We ran LDA on InGa3P2Bi2 in No. 38 and found that its ΔHf is -0.03 eV/atom.
We ran MACE-MPA-0 (machine-learned potential) on CaPb2SnTe4 (calcium lead tin telluride) in No. 123 and found that its ΔHf is -0.70 eV/atom.